Simulation summary

Formula	Space group	Case	Theory	Remark	Result
Pca2_1 ZrO₂:(Al,Gd) with 3.12% Al and 3.12% Gd on the cation sublattice and 1.56% charge-compensating V_O on the O sublattice	-	stress-free, one quasi-random Zr30AlGdO63 cell, uniform polarization reversal through the tetragonal structure	r2SCAN+rVV10	not checked against measurements	activation barrier for ferroelectric switching 21.0 meV per formula unit; ΔE(reversed − initial), same dopant site occupancy 8.5 meV per formula unit; Ps = ΔP/2 along the c axis 43.8 μC/cm²
amorphous mixed oxide of indium, gallium and zinc in the atomic proportions 1:3:2	-	O atom (bonded to 1 In, 1 Ga and 1 Zn at 1.87 to 2.05 Å), defect-free, quenched sample 7	r²SCAN	such values missed their lab check; a learned potential made the glass	¹⁷O QCC (C_Q) 3.55 MHz; electric field gradient asymmetry parameter 0.49
the gas-phase reaction Co(EtCp)2 → Co + [CH3][CH2][C]1[CH][CH][CH]([CH]2[CH][CH][CH][C]2[CH2][CH3])[CH]1	-	-	r2SCAN+rVV10//PBE0-D3(BJ)	the same calculation in ωB97M-V missed its lab check on main-group barriers; the saddle lies below the separated products; a ground state's spin is unsure; a bond opens before this saddle, over an unknown barrier; the products need a change of spin	enthalpy of activation at 298 K for a single step 269.5 kJ/mol
the gas-phase dissociative ionization e⁻ + AlMe2(StBu) → AlMe2 + StBu⁺ (rearranged) + 2 e⁻	-	-	PBE0-D3(BJ)//ωB97X-D3(BJ)	not checked against measurements	thermochemical reaction threshold ΔE(0 K) 10.15 eV
B2_ads on ruthenium (0001)	-	-	RPBE//rev-vdW-DF2	the same calculation in rev-vdW-DF2 missed its lab check	ΔE_form (ref. BH₃(g) and H₂(g)) -1.92 eV
Si(100)-(2×1), with one H on each dimer atom	-	etch step (*Si)2(*SiH)SiH + HF(g) + H2O(g) → (*Si)2(*SiH)SiF + H2(g) + H2O(g) (HF replacing H, with H2O as the proton's relay), 1.18 nm² cell	r2SCAN+rVV10	-	difference in zero-point energy between the transition state and the adsorbed state (TS minus adsorbed) -0.08 eV; ZPE correction to the transition-state energy (vs. separated reactants) 0.10 eV; ZPE correction to ΔE_coads of both molecules before reaction 0.17 eV; zero-point vibrational energy correction to the overall reaction energy, separated reactants to separated products -0.12 eV
molybdenite (MoS₂)	P6₃/mmc, hexagonal	substitutional I impurity at the S site (I_S), with the pure elements as reservoirs	rev-vdW-DF2 with HSE06 band edges	not converged with the cell's size; not checked against measurements	formation energy (EF = Eg/2) 2.18 eV; equilibrium charge state for a mid-gap Fermi level 1 e
amorphous SiO₂ with 4.1 × 10¹⁴ Si-CH₃ groups/cm²	-	etch step (*O)3Si(CH3) + HF(g) + H2O(g) → (*O)2SiF(CH3) + *OH + H2O(g) (HF breaking the Si-O back bond, with H2O as the proton's relay), at the Si that starts bonded to O at 1.61, O at 1.64, O at 1.66 and C at 1.84 Å, whose 1.66 Å bond breaks, 1.45 nm² cell	HSE06-D3(BJ)//r2SCAN+rVV10 with a CCSD(T) cluster correction	r2SCAN+rVV10 missed its lab check on barriers; may include the release of crowding strain; one patch of a glass that a learned potential made; one site of one small amorphous model	E(TS) − E(adsorbed reactants) 1.24 eV; saddle-point energy relative to the separated-reactant asymptote 0.25 eV; activation energy of the reverse reaction starting from the adsorbed products 2.40 eV
gaseous Zr(SMe)4⁺	-	doublet, cation of: tetrakis(methanethiolato)zirconium	ωB97X-D3(BJ)	-	Hirshfeld atomic charge of Zr 0.52 e; least positive Hirshfeld charge on one methanethiolato ligand 0.07 e; most positive Hirshfeld charge on one methanethiolato ligand 0.18 e; Hirshfeld atomic spin population of zirconium 0.00; lowest Hirshfeld spin population on one methanethiolato ligand 0.00; highest Hirshfeld spin population on one methanethiolato ligand 0.52
gas-phase dissociative electron attachment e⁻ + WCp(CO)(NO) → W(CO)(NO) + Cp⁻	-	-	PBE0-D3(BJ)//ωB97X-D3(BJ)	not checked against measurements; the double hybrid and the other functionals disagree; a ground state's spin is unsure	thermochemical reaction threshold ΔE(0 K) 3.26 eV
Al-terminated CsCl-type RuAl(100) with one adsorbed O atom per cell	-	142 Å² surface cell	r²SCAN	not checked against measurements; a wider cell would probably scatter more	share of surface-reflected electrons that conserve k∥ 0.79; interband reflection fraction for electrons 0.12
a-Hf₂Si₂O₅N₂	-	reaction Hf-O + H2O → Hf-OH + H-O of one molecule with one Hf-O bond, at one 1.89 Å bond picked as typical, with the attacked Hf bonded to 3 O and 2 N, and the leaving O to 1 Si and 1 Hf at an angle of 157° to the bond	r2SCAN+rVV10	a learned potential made the glass	calculated zone-center band gap of the bare supercell before adding the molecule 3.23 eV; calculated cell bandgap at the Γ point with the molecule adjacent, prior to reaction 3.24 eV